Simulation summary

| formula | system | method | remark | distance from Cl to the nearest host atom [Å] | coordination number of Cl |
|---|---|---|---|---|---|
| excess chlorine atom in a-WN | lowest-energy site, averaged over cells | DFT-r2SCAN | a most stable site has a host atom moved to another place, and a lower one may have been missed; a learned potential made the glass | 2.42 | 5 |